Task: estimate the r2SCAN meta-GGA result for a Sb dopant on a Ti site (Sb_Ti) in titanium disilicide [Fddd].
Answer: Bader charge on Sb -0.05 e, magnetic moment on the Sb atom 0 μB, relaxation volume 13.5 Å^3, d_min(Sb-Si) 2.74 Å and d_min(Sb-Ti) 3.17 Å

Task: estimate the r2SCAN meta-GGA result for Sb on Ta's site in Ta4N3 [I4/mmm] (vacancy-ordered rock-salt structure, the lowest of the inequivalent sites).
Answer: Bader charge on Sb -0.26 e, magnetic moment on the Sb atom 0 μB, relaxation volume 10.6 Å^3, d_min(Sb-Ta) 2.62 Å and d_min(Sb-N) 2.64 Å

Task: estimate the r2SCAN meta-GGA result for a Sb dopant on a Mo site (Sb_Mo) in Mo3Al [Pm-3n].
Answer: Bader charge on Sb -0.77 e, magnetic moment on the Sb atom 0 μB, relaxation volume 6.9 Å^3, d_min(Sb-Mo) 2.58 Å and d_min(Sb-Al) 2.83 Å